| Formula | Symmetry | Case | Functional | Remark | Result |
|---|---|---|---|---|---|
| trigonal Al₃Ni₂ | P3̄m1 | Oᵢ, in equilibrium with H₂O and H₂ at 1 bar each, compound phases excluded | RPBE on rescaled r2SCAN geometries | not checked against measurements | common logarithm of the equilibrium O-to-host atom ratio in solid solution at 100 °C -3.3; common logarithm of the equilibrium O-to-host atom ratio in solid solution at 400 °C -2.5; common logarithm of the equilibrium O-to-host atom ratio in solid solution at 800 °C -2.0 |
| model SiOCH: methylated a-SiO₂, 2.8 Si-CH₃ nm⁻², 1.4 OH nm⁻² | - | reaction Si(OH)(OtBu)3 → C12H27O4Si* + H* (by O-H scission, opening one of the surface's Si-O bonds; Si(OH)(OtBu)3 = tris(tert-butoxy)(hydroxy)silane), 1.45 nm² surface unit cell | r2SCAN+rVV10 | not checked against measurements; one patch of a glass that a learned potential made; the slab may have a lower form | reaction energy before product desorption, relative to the separated reactants, with the surface annealed -1.79 eV |
| the transition state of the gas-phase oxidative addition IrCl3 + NH3 → IrH(NH2)Cl3 | - | triplet path | ωB97X-D3(BJ) | - | modulus of the imaginary frequency ω‡ 1275 cm⁻¹; additional inter-reactant Cl–N bond distance 4.19 Å; Cl-N Mayer bond order (extra bond between the reactants) 0.12; Hirshfeld charge of the first reactant fragment -0.25 e; integrated spin density on the atoms of reactant 1 1.60 |
| Ru(C₆H₄O₂)₂(H₂O)₂⁻ (aq) | - | octahedral, doublet, ligand bound by 4 phenolic O; ligand, in any protonation state: catecholate | ωB97M-V/SMD//B3LYP-D4 with 12 explicit outer waters | - | intrinsic atomic orbital charge summed over the explicit outer waters -0.24 e |
| gas-phase reaction SeCl(NEt2) → SeCl + NEt2 | - | - | r2SCAN-D4//PBE0-D3(BJ) | not checked against measurements | ΔH_diss(298 K) of the bond 213.2 kJ mol⁻¹ |
| vacancy on an O site in a stack of m-ZrO₂(010) with TiN(001) electrodes on both sides | - | interface #1, 2.0 Å from the electrode's outermost atomic layer, first shell of 1 Ti and 2 Zr, 9.2×10¹³/cm² | LAK | one site in one model | electrons donated by the defect to the electrode (Bader) 0.40 |
| wurtzite AlN in which Be replaces 6.25% of the cations and 2.08% of the N sites are left vacant for charge compensation | - | unstressed, one Al₄₅Be₃N₄₇ SQS, uniform polarity inversion across the flat-layer hexagonal state | HSE06 on r2SCAN+rVV10 geometries | - | calculated VBM–CBM gap (at the transition state) 2.36 eV |
| chlorine–lutetium neutral-atom pair in isolation | - | Φ = V/VC, with VC the bare-nucleus Coulomb repulsion, lowest electronic state found | scalar-relativistic r2SCAN | not checked against measurements | Coulomb screening function at an internuclear distance of 0.3 Å 0.122; Coulomb screening function at an internuclear distance of 0.35 Å 0.0951; Coulomb screening function at an internuclear distance of 0.4 Å 0.0752; Coulomb screening function at an internuclear distance of 0.45 Å 0.0598; Coulomb screening function at an internuclear distance of 0.5 Å 0.0475; Coulomb screening function at an internuclear distance of 0.6 Å 0.0309 |
| electron-induced heterolytic cleavage FeH₂(CO)₄ → FeH(CO)₄⁺ + H⁻ in the gas phase | - | - | ωB97M-V//ωB97X-D3(BJ) | not checked against measurements; far from the other functionals; the double hybrid and the other functionals disagree | Eth (thermochemical, 0 K) 9.68 eV |
| (Zn, Ti)-codoped w-Al₀.₇₅Sc₀.₂₅N with Zn on 8.33% and Ti on 8.33% of cation sites | - | unstressed, disorder represented by a single Al₂₈Sc₁₂Ti₄Zn₄N₄₈ quasirandom cell | r2SCAN+rVV10 | - | Al effective coordination number 3.9; mean bond length around Al 1.899 Å; Ti effective coordination number 4.0; mean bond length around Ti 1.924 Å; Sc effective coordination number 4.0; mean bond length around Sc 2.079 Å |
| clean (0001) surface of ruthenium | - | reaction Ru(EtCp)(dmpd) → C14H19Ru* + H* (by C-H scission; Ru(EtCp)(dmpd) = (2,4-dimethylpentadienyl)(ethylcyclopentadienyl)ruthenium) at a full inhibitor layer of 3-hexyne (bound by hexyne → C6H9* + ½ H2; 3.2 per nm²), A = 1.57 nm², P = 10 Pa | transition-state theory on optB88-vdW//r2SCAN+rVV10 | not checked against measurements; with estimated vibrations | Arrhenius activation energy for reaction from the adsorbed state (250 °C) 2.24 eV; log10 of the first-order rate constant for reaction of the adsorbed species, in s⁻¹, at 250 °C -7.6; log10 of the reactive sticking coefficient at 250 °C -19.1 |
| bare TiN(100) | - | reaction CH3S* → CH3* + S* at a full inhibitor layer of methanethiol (bound by MeSH → CH3S* + ½ H2; 6.2 per nm²), 1.78 nm² cell | RPBE//r2SCAN+rVV10 | r2SCAN+rVV10 missed its lab check on layers' densities and losses | energy barrier to reaction 1.99 eV |
| bare W(110) | - | reaction Hf(NMe2)4 → C8H23HfN4* + H* (by C-H scission; Hf(NMe2)4 = tetrakis(dimethylamido)hafnium) at a full inhibitor layer of benzenethiol (bound by PhSH → C6H5* + S* + ½ H2; 2.0 per nm²), less one molecule per cell,, 1.48 nm² cell, gas at 10 Pa | transition-state theory on r2SCAN+rVV10 | not checked against measurements; with estimated vibrations | Arrhenius activation energy for reaction from the adsorbed state (250 °C) 0.48 eV; log10 of the forward prefactor in s⁻¹ at 250 °C, with the adsorbed state as the initial state 13.1; log10 of the first-order rate constant for reaction of the adsorbed species, in s⁻¹, at 250 °C 8.4; log10 of the rate constant of the reverse reaction in s⁻¹ at 250 °C 2.1; log10 of the reactive sticking coefficient at 250 °C 0.0 |
| beta-silicon nitride | - | Agᵢ, total magnetization (μB): 1 for q = 0, 0 for q = -1 | HSE06 | such barriers missed their lab check, and real ones can be far lower | classical electron trapping barrier from configuration-coordinate potential energy curves, defect charge 0 before capture 0.04 eV; ΔEb for e⁻ capture (Marcus), initial charge state 0 0.01 eV |
| amorphous In-Ga-Zn-O (In:Ga:Zn = 10:1:1) | - | O atom (bonded to 3 In and 1 Zn; 3.01 Å from the defect) at an O vacancy (charge 0; the missing O was bonded to 3 In; nearest metals In at 1.5 Å, In at 1.9 Å, In at 2.6 Å, In at 3.0 Å and In at 3.5 Å) | HSE06 on r2SCAN geometries | such values missed their lab check; a learned potential made the glass | oxygen-17 quadrupolar coupling C_Q -1.84 MHz |
| reaction CH₂NH₂* → CH₂* + NH₂* on Si-terminated PtSi(011) (axes b < a < c) | - | - | RPBE//rev-vdW-DF2 | not checked against measurements | energy change of the surface reaction, each species adsorbed on its own -0.37 eV |
| rocksalt CaO | - | stress-free, space group Fm-3m, pseudocubic axes a ≤ b ≤ c | r2SCAN+rVV10 | - | unit cell parameter a 4.777 Å; length of lattice vector b 4.777 Å; lattice constant c 4.777 Å; V per formula unit 27.25 Å³ |
| a-Al₂O₃ (7.2 OH/nm²) | - | reaction O-H* + GeH4 → O-GeH3* + H2, A = 1.11 nm², P = 10 Pa | transition-state theory on ωB97M-V//r2SCAN+rVV10 | r2SCAN+rVV10 missed its lab check on sticking probabilities; a higher saddle may lie on the way; a lower path may exist; includes a surface proton's move; one patch of a glass that a learned potential made; other bonds change too; the slab has a lower form | log10 of the net rate per site in s⁻¹ at 150 °C, for this reaction in the absence of competing ones -16.6; log10 of the net rate per site in s⁻¹ at 250 °C, for this reaction in the absence of competing ones -13.4; log10 of the net rate per site in s⁻¹ at 350 °C, for this reaction in the absence of competing ones -11.1; log10 of the net rate per site in s⁻¹ at 450 °C, for this reaction in the absence of competing ones -9.5 |
| interstitial O at the Σ = 51 asymmetric grain boundary (1 4̄ 0)/(1̄0 2̄ 7) (48.9°) in bcc-Mo | - | site ranked 49 of 121 by stability with a machine-learned interatomic potential (1 = most stable), 0.81 solute atoms/nm² | r²SCAN | not checked against measurements | binding energy relative to the solute's most stable bulk Mo site, negative when bound -1.92 eV |
| W_S–V_S complex with the vacancy across the layer in free-standing monolayer 2H-WS₂ | - | - | r2SCAN+rVV10 | not checked against measurements | E_f(q = 0) relative to bcc W and α-S 9.79 eV; zero-charge formation energy in W-rich growth conditions 7.24 eV; zero-charge formation energy in S-rich growth conditions 12.33 eV |
| SnO2 (P42/mnm) with As on 4.17% of the Sn sites (1.1×10²¹ cm⁻³) | - | periodic array of neutral dopants, at the undoped r2SCAN lattice, no spin-orbit coupling | r²SCAN | the same calculation in HSE06 missed its lab check | electron optical mass parallel to c for the rigid-band host at equal carrier concentration 0.356 m₀; m*_opt ⊥ c (undoped host, rigid bands, same n) 0.435 m₀ |
| W grown pseudomorphically on Fe(100) | - | - | rev-vdW-DF2 | the same calculation in r2SCAN+rVV10 missed its lab check on wetting | formation energy per atom of monolayer 1 relative to the unstrained bulk metal (negative = wetting) 0.63 eV; incremental formation energy per atom of layer 2 vs. unstrained bulk metal 0.36 eV; incremental formation energy per atom of layer 3 vs. unstrained bulk metal 0.49 eV; first-monolayer wetting energy per unit area relative to the bulk metal (negative = wetting) 1.27 J m-2; monolayer binding energy per adatom, relative to atoms in vacuum, for the first ML (> 0 if bound) 8.10 eV; energy of the substrate-capped first monolayer relative to the uncapped overlayer, per film atom -0.21 eV |
| the reaction SiClI3* → SiClI2* + I* on Si-terminated ZrSi2(021) (axes c < a < b) | - | - | optB88-vdW//rev-vdW-DF2 | not checked against measurements | energy change of the surface reaction, each species adsorbed on its own -1.72 eV |
| 3R-stacked bilayer MoS₂ (AbA BcB) | - | stacking sequence read from the bottom up, capital letters denote anions | r2SCAN+rVV10 | - | interlayer spacing d (between the facing atomic planes) 3.111 Å; electrostatic potential step Δφ across the slab (vacuum above minus below) -54.0 mV; in-plane rigid-layer mode frequency 21.1 cm⁻¹; interlayer breathing mode of rigid layers 35.9 cm⁻¹; valence-band splitting Δv(K) between the two highest bands 58 meV |
| hexagonal carbon | P6₃/mmc | graphite-like structure, under pure shear stress on (0001) along [11̄00] | r2SCAN+rVV10 | - | strain energy at 1.4% shear strain 0.0 meV/atom; strain energy at 3.5% shear strain 0.1 meV/atom; strain energy at 5.2% shear strain 0.3 meV/atom; strain energy at 6.1% shear strain 0.4 meV/atom; strain energy at 6.6% shear strain 0.5 meV/atom |
| V_O in a-Ga-Zn-O (Ga:Zn = 1:2) | - | EF at CBM, ½O₂ as reference state, 156-atom structure no. 5 | r²SCAN | a learned potential made the glass; not checked against measurements | combined formation (lowest) and long-range migration energy, E_f + Eb, in the +2 charge state 4.42 eV |
| amorphous InGaZnO4 of low density (4.75 g/cm³) | - | O atom (bonded to 1 Ga and 3 Zn; to 1 In and 2 Zn without the defect; 3.80 Å from the defect) at interstitial H (charge -1; as a hydroxyl; nearest metals Zn at 2.4 Å, In at 2.7 Å, Ga at 3.0 Å, Zn at 3.4 Å and Zn at 4.0 Å) | LAK on r2SCAN geometries | such values missed their lab check; a learned potential made the glass; metals trap two of the electrons, and in HSE06 such forms are almost never as stable as charge +1; includes a lasting rearrangement of the glass | oxygen-17 quadrupolar coupling C_Q 3.59 MHz |
| TiCl4 adsorbed on bare bixbyite Y2O3(111) | - | coverage 0.52 per nm², intact | r2SCAN+rVV10 | not checked against measurements; at best metastable, as a reacted form is lower in r2SCAN+rVV10 | adsorbate binding energy Eb (more negative = stronger binding) -3.70 eV |
| wurtzite CdSe | P63mc | interstitial W | DD-RSH-CAM | a lower state may be missing; spin-orbit coupling matters here, and is left out; less sure for a partly filled d or f shell; this method missed its lab check | (+3/+2) thermodynamic transition level above the valence band edge 1.72 eV; (+3/+2) thermodynamic transition level below the conduction band edge 0.38 eV |
| 2H-tungsten diselenide | - | Znᵢ | DD-RSH-CAM | a further charge may be stable; a lower state may be missing; this method missed its lab check | max. stable charge state q 2 e; lowest charge state that is stable 0.00 e |
| gallium-doped wurtzite Al₀.₈₃Sc₀.₁₇N (33.3% of cation sites) | - | unstressed, disorder represented by a single Al₂₄Ga₁₆Sc₈N₄₈ quasirandom cell | r2SCAN+rVV10 | the same calculation in HSE06 missed its lab check | calculated VBM–CBM gap (counting any defect levels) 3.75 eV |
| monoclinic HZO | Pc | Gaᵢ diffusion, an ordered alloy, path: the lowest for long-range travel along one line, charge +1 | r²SCAN | not checked against measurements | migration energy ΔEm 1.66 eV |